{"compound": "Hg2AsI2", "space_group": "P-1, #2", "method": "PET-OMat-S+D3(BJ) (machine-learned potential)", "E_form [eV atom⁻¹]": -0.3}
{"compound": "HgZn3S2Te2", "space_group": "P3m1, #156", "method": "hybrid DFT (HSE06)", "E_form [eV atom⁻¹]": -0.6}
{"compound": "Mn2SnTe4", "space_group": "Cmmm, #65", "method": "hybrid DFT (HSE06)", "remark": "not the ground state", "net magnetic moment μ [μB per atom]": 0.0}
{"compound": "SrRu2Si2", "space_group": "I4/mmm, #139", "method": "DFT (r2SCAN)", "E_form [eV atom⁻¹]": -0.7}
{"compound": "Ag2HgGeSSe3", "space_group": "Cm, #8", "system": "+1% biaxial strain in the (001) plane", "method": "DFT (LDA)", "wavenumber of the lowest-lying optical phonon at the Brillouin zone centre (negative if imaginary) [cm^-1]": 21.17}
{"compound": "NiZn4Cu2", "space_group": "I4/mmm, #139", "method": "DFT (r2SCAN)", "density of states N(E) averaged over approximately E_F ± 0.2 eV [states/eV per atom]": 0.284}
{"compound": "Ga5AlP2As4", "space_group": "R3, #146", "system": "+2.4% uniaxial strain along [1-100]", "method": "DFT-PBEsol", "remark": "without LO-TO splitting", "highest phonon wavenumber at q = 0 (without LO–TO splitting) [cm^-1]": 402}
{"compound": "TiMoCN", "space_group": "P31m, #157", "method": "hybrid DFT (HSE06)", "calculated band gap [eV]": 0.0}
{"compound": "Sc3Sb2", "space_group": "R-3m", "system": "on the lattice of Sc3Bi2", "method": "hybrid DFT (HSE06)", "calculated band gap [eV]": 0.0}
{"compound": "Cd3HgS2Te2", "space_group": "R3m", "method": "DFT (r2SCAN)", "volume [Å^3/atom]": 30}
{"compound": "KNaZn2P2", "space_group": "P4mm, #99", "method": "AM05", "volume [Å^3/atom]": 21}
{"compound": "Cs2CaI3Cl", "space_group": "Immm", "method": "PET-MAD-S 1.6 (machine-learned potential)", "Voigt–Reuss–Hill shear modulus [GPa]": 6.46, "modulus of elasticity (Hill average) [GPa]": 16.64, "ω_max(Γ) of the simulation cell [cm^-1]": 256.4, "alloy formation enthalpy from the I4/mmm parent compounds Cs2CaI4 and Cs2CaCl4 [meV per atom]": -18.87, "Hill-averaged Poisson ratio": 0.288, "polycrystalline longitudinal sound velocity [km/s]": 2.428}